DFT results

## Li₆O₄Zn in P4₂/nmc, no. 137
DFT-r2SCAN results
G: 66 GPa
Young modulus: 160 GPa